First-principles data

## zinc-blende ZnSe [F-43m], +2.4% uniaxial strain along [110]
GLLB-SC results
directionally averaged hole effective mass (harmonic mean): 0.274 m_e
experiment: unstrained ZnSe (zincblende, F-43m): hole mass 0.6 m_e (300 K)

## NaLiMg2F6 [Amm2]
GGA-PBEsol results
remark: doubtful
directionally averaged hole effective mass (harmonic mean): 2.218 m_e

## SnGeSi₂O₈ [C2/m, no. 12]
r²SCAN results
directionally averaged hole effective mass (harmonic mean): 1.325 m_e

## cubic lanthanum oxide [Ia3̄, no. 206]
GGA-PBE results
remark: doubtful
directionally averaged hole effective mass (harmonic mean): 1.832 m_e